Simulation summary

[r2SCAN+rVV10] ordered Rb0.5K0.5InBr2 [#10]: electron occupation of the 4p subshell per rubidium atom = 6.0, VBM-referenced center of mass of the occupied Rb 4p partial DOS = -10.13 eV, electron occupation of the 3p subshell per potassium atom = 6.0, VBM-referenced center of mass of the occupied K 3p partial DOS = -13.01 eV, electron occupation of the 5s subshell per indium atom = 1.9, VBM-referenced center of mass of the occupied In 5s partial DOS = -2.31 eV
[r2SCAN+U] Fe3Ni2O24P6Sb [#146]: net magnetic moment μ = 0.0 μB per atom